Compound, Symmetry, Method, Remark, Heat of formation [eV per atom], lab value
tetragonal V₅Zn₂Al, "I4/mmm, No. 139", HSE, -, -0.13, -
hexagonal Mn₂C, "P6₃/mmc, No. 194", revTPSS, -, -0.11, -
ScHf3C2Se2, P3m1, mBEEF, -, -1.24, -
trigonal SnW₂S₈, "P3̄m1, No. 164", HSE06+D3(BJ), doubtful: it includes the strain energy of another functional's geometry, -0.09, -
BaPbSnBiO6, F-43m, GGA-PBEsol, -, -1.58, -
Ga3BAs4, P3m1, SCAN, doubtful: it includes the strain energy of another functional's geometry, -0.14, -
Ni5Pd, P4/mmm, PET-OMat-S (machine-learned potential), -, 0.03, -
tetragonal copper niobium selenide, "I4̄2m, No. 121", GGA-PBEsol, -, -0.31, -
BaSi2, P4332, optB88-vdW, doubtful: it includes the strain energy of another functional's geometry, -0.47, BaSi2 (Pnma): formation enthalpy -36.6 kcal/mol (298 K)
monoclinic Y₆ScInN₈, "C2/m, No. 12", SevenNet-0 (machine-learned potential), -, -1.50, -
tetragonal Tl₂TaSCl₅, "I4mm, No. 107", GGA-PBEsol, -, -1.16, -
cubic RuPtP, "F4̄3m, No. 216", r²SCAN, -, -0.53, -